- Ne–Tl pair (neutral atoms, isolated), lowest electronic state found, classical scattering by the repulsive part of the potential, by centre-of-mass energy: scalar-relativistic MP2 (remark: not checked against measurements) momentum-transfer cross section at 100 eV 3.77 Å², momentum-transfer cross section at 300 eV 2.25 Å², momentum-transfer cross section at 1000 eV 1.15 Å², momentum-transfer cross section at 3000 eV 0.566 Å²
- Cl–Te pair (neutral atoms, isolated), lowest electronic state found, classical scattering by the repulsive part of the potential, by centre-of-mass energy: scalar-relativistic r2SCAN (remark: not checked against measurements) momentum-transfer cross section at 100 eV 4.60 Å², momentum-transfer cross section at 300 eV 2.73 Å², momentum-transfer cross section at 1000 eV 1.38 Å², momentum-transfer cross section at 3000 eV 0.667 Å²
- Cs–Re pair (neutral atoms, isolated), lowest electronic state found, classical scattering by the repulsive part of the potential, by centre-of-mass energy: scalar-relativistic PBE0 (remark: not checked against measurements) momentum-transfer cross section at 100 eV 5.84 Å², momentum-transfer cross section at 300 eV 3.81 Å², momentum-transfer cross section at 1000 eV 2.19 Å², momentum-transfer cross section at 3000 eV 1.23 Å²
- an isolated pair of neutral Rb and Nb atoms, lowest electronic state found, classical scattering by the repulsive part of the potential, by centre-of-mass energy: scalar-relativistic LDA (remark: not checked against measurements) momentum-transfer cross section at 100 eV 4.91 Å², momentum-transfer cross section at 300 eV 3.06 Å², momentum-transfer cross section at 1000 eV 1.62 Å², momentum-transfer cross section at 3000 eV 0.844 Å²
- Ca–Cu pair (neutral atoms, isolated), lowest electronic state found, classical scattering by the repulsive part of the potential, by centre-of-mass energy: scalar-relativistic CCSD(T) (remark: not checked against measurements) momentum-transfer cross section at 100 eV 3.22 Å², momentum-transfer cross section at 300 eV 1.90 Å², momentum-transfer cross section at 1000 eV 1.01 Å², momentum-transfer cross section at 3000 eV 0.507 Å²
- Ge–Ir pair (neutral atoms, isolated), lowest electronic state found, classical scattering by the repulsive part of the potential, by centre-of-mass energy: scalar-relativistic MP2 (remark: not checked against measurements) momentum-transfer cross section at 100 eV 4.58 Å², momentum-transfer cross section at 300 eV 3.02 Å²
- Ne–Tc pair (neutral atoms, isolated), lowest electronic state found, classical scattering by the repulsive part of the potential, by centre-of-mass energy: scalar-relativistic r2SCAN (remark: not checked against measurements) momentum-transfer cross section at 100 eV 3.13 Å², momentum-transfer cross section at 300 eV 1.78 Å², momentum-transfer cross section at 1000 eV 0.908 Å², momentum-transfer cross section at 3000 eV 0.424 Å²
- Ti–Ge pair (neutral atoms, isolated), lowest electronic state found, classical scattering by the repulsive part of the potential, by centre-of-mass energy: scalar-relativistic LDA (remark: not checked against measurements) momentum-transfer cross section at 100 eV 3.64 Å², momentum-transfer cross section at 300 eV 2.20 Å², momentum-transfer cross section at 1000 eV 1.11 Å², momentum-transfer cross section at 3000 eV 0.564 Å²